First-principles data

BEEF-vdW predicts that Sn substituting for As in a sheet of MnAsS4 (1 in 6) has a near-Fermi-level density of states (DOS, window half-width ≈ 0.4 eV) of 0.235 states/eV per atom, a spin polarization near E_F of -33.06 %, a total magnetic moment per cell of 13.43 μ_B and a maximum atom-resolved spin moment of 2.626 μ_B.